Calculated properties

Within rev-vdW-DF2, CH3C(C)CH3 adsorbed on Ni(111) is found to have a shortest bond from adsorbate C to surface Ni of 1.85 Å and a longest C-C bond length within the adsorbate of 1.51 Å.

Within rev-vdW-DF2, CH3CH(CH3)NCCH3 adsorbed on Al/Ni-terminated NiAl(110) is found to have a shortest bond from adsorbate C to surface Ni of 1.92 Å, a shortest bond from adsorbate N to surface Al of 1.96 Å, a longest C-C bond length within the adsorbate of 1.53 Å and a longest C-N bond length within the adsorbate of 1.48 Å.